DFT results

gas-phase reaction Ir(mmp)3 → Ir(mmp)2 + mmp, mmp: 1-methoxy-2-methyl-2-propoxo; ωB97M-V//PBE0-D3(BJ) (remark: not checked against measurements); bond dissociation energy at 298 K (as an enthalpy) 243.1 kJ/mol; ΔG_rxn at 298 K and 1 bar 172 kJ/mol; ΔG_rxn at 500 K and 1 bar 123 kJ/mol; ΔG_rxn at 700 K and 1 bar 75 kJ/mol
gas-phase reaction COF2 → CF2 + O; PBE0-D3(BJ) (remark: not checked against measurements); bond dissociation energy at 298 K (as an enthalpy) 672.5 kJ/mol; ΔS(298 K, 1 bar) for the reaction 143 J/(mol K)
gas-phase reaction AlMe2(CH2tBu) → AlMe2 + CH2tBu; ωB97M-V//PBE0-D3(BJ) (remark: not checked against measurements); bond dissociation energy at 298 K (as an enthalpy) 341.3 kJ/mol; ΔG_rxn at 298 K and 1 bar 286 kJ/mol; ΔG_rxn at 500 K and 1 bar 247 kJ/mol; ΔG_rxn at 700 K and 1 bar 208 kJ/mol
gas-phase reaction Sc(NCO)3 → Sc(NCO)2 + NCO; ωB97M(2)//PBE0-D3(BJ) (remark: not checked against measurements); bond dissociation energy at 298 K (as an enthalpy) 510.2 kJ/mol
gas-phase reaction Ir(acac)3 → Ir(acac)2 + acac, acac: acetylacetonato; ωB97M(2)//PBE0-D3(BJ) (remark: not checked against measurements); bond dissociation energy at 298 K (as an enthalpy) 330.1 kJ/mol
the gas-phase reaction Sn(thd)2 → Sn(thd) + thd, thd: 2,2,6,6-tetramethyl-3,5-heptanedionato; ωB97M-V//PBE0-D3(BJ) (remark: not checked against measurements); bond dissociation energy at 298 K (as an enthalpy) 374.2 kJ/mol; ΔG_rxn at 298 K and 1 bar 305 kJ/mol; ΔG_rxn at 500 K and 1 bar 256 kJ/mol; ΔG_rxn at 700 K and 1 bar 207 kJ/mol
gas-phase reaction SnMe3(OH) → SnMe2(OH) + Me; PBE0-D3(BJ); bond dissociation energy at 298 K (as an enthalpy) 278.5 kJ/mol; ΔS(298 K, 1 bar) for the reaction 156 J/(mol K)
gas-phase reaction ScCl2(OH) → ScCl2 + OH; PBE0-D3(BJ) (remark: not checked against measurements); bond dissociation energy at 298 K (as an enthalpy) 519.4 kJ/mol; ΔS(298 K, 1 bar) for the reaction 140 J/(mol K)
gas-phase reaction RuCpEt(CO)2 → RuCpEt(CO) + CO; CCSD(T)//PBE0-D3(BJ); bond dissociation energy at 298 K (as an enthalpy) 140.5 kJ/mol
the gas-phase reaction GeMe2(NH2)2 → GeMe(NH2)2 + Me; PBE0-D3(BJ); bond dissociation energy at 298 K (as an enthalpy) 315.2 kJ/mol; ΔS(298 K, 1 bar) for the reaction 172 J/(mol K)
gas-phase reaction ZrCp(OiPr)3 → ZrCp(OiPr)2 + OiPr; ωB97M(2)//PBE0-D3(BJ) (remark: not checked against measurements); bond dissociation energy at 298 K (as an enthalpy) 455.9 kJ/mol
gas-phase reaction Ba(MeCp)2 → Ba(MeCp) + MeCp; PBE0-D3(BJ) (remark: not checked against measurements); bond dissociation energy at 298 K (as an enthalpy) 349.8 kJ/mol; ΔS(298 K, 1 bar) for the reaction 187 J/(mol K)
gas-phase reaction Mo(vinyl)F5 → MoF5 + vinyl; PBE0-D3(BJ) (remark: not checked against measurements); bond dissociation energy at 298 K (as an enthalpy) 134.9 kJ/mol; ΔS(298 K, 1 bar) for the reaction 197 J/(mol K)
gas-phase reaction SEt → S + Et; PBE0-D3(BJ) (remark: not checked against measurements); bond dissociation energy at 298 K (as an enthalpy) 304.1 kJ/mol; ΔS(298 K, 1 bar) for the reaction 140 J/(mol K)
the gas-phase reaction Ru(CO)4(py) → Ru(CO)3(py) + CO, py: pyridine; r²SCAN-D4//PBE0-D3(BJ) (remark: this method missed its lab check); bond dissociation energy at 298 K (as an enthalpy) 128.8 kJ/mol
gas-phase reaction GeMe3(CH2tBu) → GeMe3 + CH2tBu; r²SCAN-D4//PBE0-D3(BJ); bond dissociation energy at 298 K (as an enthalpy) 293.5 kJ/mol
gas-phase reaction AlCl2(NMe2) → AlCl(NMe2) + Cl; ωB97M(2)//PBE0-D3(BJ) (remark: not checked against measurements); bond dissociation energy at 298 K (as an enthalpy) 494.0 kJ/mol
gas-phase reaction GaH2(OSiMe3) → GaH2 + OSiMe3; CCSD(T)//PBE0-D3(BJ) (remark: not checked against measurements); bond dissociation energy at 298 K (as an enthalpy) 476.7 kJ/mol
the gas-phase reaction Al(tBu)Cl2 → AlCl2 + tBu; CCSD(T)//PBE0-D3(BJ) (remark: not checked against measurements); bond dissociation energy at 298 K (as an enthalpy) 298.5 kJ/mol
the gas-phase reaction CoCp(cod) → Co(cod) + Cp, cod: 1,5-cyclooctadiene; ωB97M-V//PBE0-D3(BJ) (remark: not checked against measurements; unsure, as CCSD(T) disagrees; spin-contaminated); bond dissociation energy at 298 K (as an enthalpy) 381.8 kJ/mol; ΔG_rxn at 298 K and 1 bar 319 kJ/mol; ΔG_rxn at 500 K and 1 bar 276 kJ/mol; ΔG_rxn at 700 K and 1 bar 232 kJ/mol
the gas-phase reaction InH2(iBu) → InH2 + iBu; ωB97M-V//PBE0-D3(BJ) (remark: not checked against measurements); bond dissociation energy at 298 K (as an enthalpy) 257.8 kJ/mol; ΔG_rxn at 298 K and 1 bar 206 kJ/mol; ΔG_rxn at 500 K and 1 bar 170 kJ/mol; ΔG_rxn at 700 K and 1 bar 134 kJ/mol
the gas-phase reaction IrI4 → IrI3 + I; CCSD(T)//PBE0-D3(BJ) (remark: not checked against measurements; a ground state's spin is unsure; the program warned about an electronic state); bond dissociation energy at 298 K (as an enthalpy) 207.6 kJ/mol
gas-phase reaction GeMe3(NHtBu) → GeMe3 + NHtBu; ωB97M-V//PBE0-D3(BJ) (remark: not checked against measurements); bond dissociation energy at 298 K (as an enthalpy) 343.3 kJ/mol; ΔG_rxn at 298 K and 1 bar 286 kJ/mol; ΔG_rxn at 500 K and 1 bar 245 kJ/mol; ΔG_rxn at 700 K and 1 bar 205 kJ/mol
gas-phase reaction LaCp2(OEt) → LaCp2 + OEt; PBE0-D3(BJ) (remark: not checked against measurements); bond dissociation energy at 298 K (as an enthalpy) 445.0 kJ/mol; ΔS(298 K, 1 bar) for the reaction 151 J/(mol K)